Calculated properties

With HSE06, we obtain for RbPbRhF6 [Imma, orthorhombic] a computed band gap of 2.95 eV.
Calculations on Sr2AlTiS5 [Cmc21, orthorhombic] with HSE06 yield a computed band gap of 2.40 eV.
Calculations on Ba2Ta6O15(SeO3)2 [C2/m, monoclinic] with HSE06 yield a computed band gap of 4.44 eV.
With HSE06, we obtain for knebelite (MnFeSiO4) a computed band gap of 3.29 eV.
Calculations on WNiPt3 [C2/c, monoclinic] with r²SCAN yield a computed band gap of 0.00 eV.
Calculations on FeRu2Ir [Pnma] with r²SCAN yield a computed band gap of 0.00 eV.
Calculations on Cu2Si2As3P [C2, monoclinic] with r²SCAN yield a computed band gap of 0.00 eV.
Calculations on Ta2Pt3S8 [Pbam, orthorhombic] with HSE06 yield a computed band gap of 1.25 eV.